| Formula | Symmetry | Method | Wavelength of the dip in R(λ) [nm] | R at the reflectance dip [%] |
|---|---|---|---|---|
| RhMnCaSi2 | No. 119 | r²SCAN | 390 | 41 |
| Co2LaSiP | No. 107 | r²SCAN | 490 | 36 |